First-principles data

YAuO2 in R-3m by SCAN+rVV10 → formation energy -2.54 eV/atom
ZnAuY2 in P4/mmm, tetragonal by PBEsol → formation energy -0.62 eV/atom
Sn2PbMgTe4 in P2/m, monoclinic by HSE06 → formation energy -0.47 eV/atom
PdMoTi2 in Fm-3m, cubic by LDA → formation energy -0.44 eV/atom